Crystal; Space group; Functional; Result
monoclinic Zn₃Au₄Ag₂; C2/m, #12; DFT (r2SCAN); "imaginary part of the interband dielectric function at 0.5 eV 71; imaginary part of the interband dielectric function at 0.75 eV 60; imaginary part of the interband dielectric function at 1 eV 41; imaginary part of the interband dielectric function at 1.25 eV 26; imaginary part of the interband dielectric function at 1.5 eV 13; imaginary part of the interband dielectric function at 2 eV 7.2"
Ba2CdTe3; Pnma; r2SCAN+rVV10 shifted to the HSE06 gap; "theoretical onset–gap separation (E_onset − E_gap) 0.21 eV; E_onset (direct absorption, α = 10/μm) 2.93 eV; absorption coefficient at 589 nm from direct transitions 0.00 per μm; ideal solar conversion efficiency of a 0.5 micron thick PV cell without phonon-assisted absorption 13.5 %"